DFT results

Crystal & Symmetry & Functional & Volume [Å³ per atom] \\
\hline
monoclinic YBi$_2$SbS$_6$ & Cm & vdW-DF-cx & 25.3 \\
Nb2SiC & P4/mmm & PET-OMAD-S (machine-learned potential) & 13.8 \\
tetragonal BaNi$_2$As$_2$ & - & DFT-PBEsol & 19.4 \\
rhombohedral CoPd$_2$Ni intermetallic & R3m & DFT-PBEsol & 12.7 \\